DFT results

| compound | system | functional | remark | result |
|---|---|---|---|---|
| clean AlN(10-10) surface | surface Al atom (bonded to 3 N, and to N of the adsorbate; level with the adsorbate-free surface's top heavy atom) beside reacted SiMe3(NHSiMe3) (split into C5H16NSi2 (on Al and N) and CH3 (on Al)), areal coverage of 0.59 per square nanometer | PBEsol ΔSCF on r2SCAN+rVV10 geometries | its lab check passed, but had no case like this; other products may be lower | core-level Al 2p3/2 binding-energy shift (relative to the substrate's own line) 0.28 eV |
| reaction WOF4(g) + CH3OH(g) → W(s) + CO2(g) + 4 HF(g) | - | ωB97M-V with measured sublimation enthalpies | this method missed its lab check | reaction enthalpy at 298 K 1.83 eV |
| wurtzite GaN | Bi_Ga, +2 charge state, 1 × 10²⁰ defects per cm³, excluding scattering by free carriers, isotropic average | r2SCAN + T-matrix and Boltzmann transport | this method missed its lab check on dopants that give free carriers; the defect's scattering is probably a little low | reduction of the lattice thermal conductivity at 300 K 63 %; added thermal resistivity at 300 K 7.0 m K/kW |
| oxidation of the Ge-Si linkage of the cluster GeH2(OH)-SiH3, modelling SiGe, by aqueous CH₃COOOH in the presence of HF | 3 additional explicit water molecules, 1 M preassociated etchant, stepwise oxidation | r2SCAN-D4/SMD//B3LYP-D4 | this method missed its lab check; ωB97M-V's barriers for Ge and SiGe are far above those from measured etch rates | Gibbs energy barrier at 25 °C (largest rise from the reactants or any minimum reached first) 82.4 kJ/mol; log10 of the Eyring rate per bond in s⁻¹ (25 °C, 1 mol/L of preassociated etchant) -1.6 |